PBE run on TiVO4 (Cmmm) finished: near-Fermi-level density of states (DOS, window half-width ≈ 0.4 eV) = 0.432 states/eV per atom, spin polarization around the Fermi energy = 92.92 %, maximum local spin moment = 0.952 μ_B
HSE06@PBE run on HfGeO4 (I41/a) finished: calculated band gap Eg = 6.2 eV
HSEsol run on Sc₄SeS₅, nanosheet finished: calculated band gap Eg = 2.1 eV
HSE06@PBE run on monoclinic AlNbO4 (C2/m), (001) surface, 6.2 Å film finished: calculated band gap Eg = 5.7 eV
PBEsol run on calcite-type strontium carbonate (R3̄c) finished: ⟨ε∞⟩ = 2.671, orientationally averaged refractive index in the long-wavelength limit = 1.634, refractive index difference ne − no = -0.175 [experimental value: SrCO3 (Pnma): refractive index = 1.61 (at 589 nm); SrCO3 (strontianite, Pnma): size of the birefringence = 0.148 (at 589 nm)]
PBE+D3(BJ) run on Bi4S3Te3 (C2/m), sheet, 2 layers finished: cleavage energy Ecl = 0.4 J/m^2
r2SCAN run on (010) Pd₂SiGe surface (Pmc2₁), 12.3 Å thick film finished: average distance from each atom to its closest neighbor = 2.441 Å, film thickness (nucleus to nucleus) = 11.16 Å, shortest nearest-neighbor distance = 2.362 Å
TPSS run on Mg₂Ag (I4/mmm), tin dopant on a magnesium site, 1 out of 18 (remark: doubtful: it includes the strain energy of another functional's geometry) finished: substitution energy E_sub = 0.2 eV
PBEsol run on GeSnSiN4 (I212121) finished: theoretical density = 5.547 g/cm^3, average distance from each atom to its closest neighbor = 1.804 Å, length of lattice vector a = 6.800 Å, unit-cell parameter b = 6.941 Å, lattice constant c = 6.989 Å, mean Si–neighbor distance (4 nearest neighbors) = 1.748 Å
LDA run on palladium selenite, nanosheet finished: calculated HOMO-LUMO gap = 1.083 eV
PBE run on RuRh (R3̄m) finished: near-Fermi-level density of states (DOS, window half-width ≈ 0.2 eV) = 1.066 states/eV per atom, average band velocity magnitude at EF = 5.916 10⁵ m/s
rVV10 run on YScInN3 (Imm2) (remark: doubtful) finished: hole effective mass mh* harmonically averaged over directions = 0.637 m_0
PBE run on HfTa₂C₃ (Immm) finished: min. optical phonon freq. at Γ (imag. as negative) = 122.8 cm^-1
LAK run on C15 ZrMo₂ finished: near-Fermi-level density of states (DOS, window half-width ≈ 0.4 eV) = 0.551 states/eV per atom
PET-OMAD-S (machine-learned potential) run on (101̄0) MgIn₅ surface (P6̄2m), 20.2 Å thick film finished: E_surf = 0.5 J/m^2
PBE+D3(BJ) run on Hg2Zn3S4Se (R3m), (11-20) surface, 7.9 Å film finished: electron affinity χ = 4.3 eV